{"compound": "Si0.5Ge0.5(100), with OH on each dimer's Si and H on its Ge, on alternate sides of the row", "system": "surface Ge atom (bonded to 2 Si and Ge, and to O of the adsorbate; 3.0 Å below the adsorbate-free surface's top heavy atom) beside reacted MoO2Cl2 (split into Cl2MoO (on Ge and H) and O (on Ge and Si)), coverage 0.82 per nm²", "method": "r2SCAN+rVV10", "remark": "one random arrangement of the alloy; other products may be lower", "min. Ge-Si bond distance [Å]": 2.40, "largest bond length d(Ge–Si) [Å]": 2.42, "Ge-Ge bond distance [Å]": 2.42, "surface–adsorbate Ge–O bond length [Å]": 1.93}